## reaction Ru(C2H5)Cp(CO)2* + O* → Ru(CH3CH)Cp(CO)2* + OH* on Ru(0001)
r2SCAN+rVV10//rev-vdW-DF2 results
remark: this method puts whole depositions too far uphill
reaction energy E_rxn, non-interacting separate adsorbates: -0.04 eV

## clean (110) facet of Mo, reaction MeSH → SMe* + H* (by S-H scission; MeSH = methanethiol), 1.12 nm² cell
optB88-vdW//r2SCAN+rVV10 results
remark: not checked against measurements
ΔE_rxn (separated reactants → adsorbed products): -3.11 eV

## amorphous SiO2 with 4.1 OH per nm², reaction O-H* + MoCl5 → O-MoCl4* + HCl at a full inhibitor layer of butylphosphonic acid (bound by BuPO3H2 + OH* → PC4H10O3* + H2O; 3.4 per nm²), less one molecule per cell,, 1.45 nm² cell
rev-vdW-DF2//r2SCAN+rVV10 results
remark: not checked against measurements; one patch of a glass that a learned potential made; the slab has a lower form
ΔE_rxn (separated reactants → adsorbed products): -0.74 eV